{"compound": "CsNi4F12", "space_group": "R3", "system": "transition: Curie", "method": "r²SCAN+U fit to orders", "mean-field Curie temperature from energy mapping [K]": 237, "Curie-Weiss temperature from energy mapping [K]": 217, "magnon bandwidth from energy mapping [meV]": 160, "spin-wave stiffness constant from a fit to the energies of magnetic configurations [meV Å²]": 239}